DFT results

- Ba₂SrLaRu₂Nb₂O₁₂ [P4₂/nnm]: r2SCAN net magnetic moment 0.1 μB per atom
- Ga₅Al₃GeO₁₄ [P1]: r2SCAN net magnetic moment 0.0 μB per atom
- Mo9O23F8 [Pc]: r²SCAN+U+rVV10 net magnetic moment 0.0 μB per atom
- WZnAl₂ [I4/mmm]: r²SCAN+rVV10 net magnetic moment 0.0 μB per atom